- orthorhombic Sn1 Sr2 (space group Pnma), tin self-interstitial: DD-RSH-CAM E(+1/+2) - E_VBM 0.02 eV, E_CBM - E(+1/+2) 0.53 eV, E(0/+1) - E_VBM 0.16 eV, E_CBM - E(0/+1) 0.39 eV, E(-1/0) - E_VBM 0.49 eV, E_CBM - E(-1/0) 0.06 eV
- hexagonal Li1 O2 Ta1 (space group P6_3/mmc), hydrogen in an interstitial position: DFT-HSE06 E(-1/+1) - E_VBM 1.81 eV, E_CBM - E(-1/+1) 0.89 eV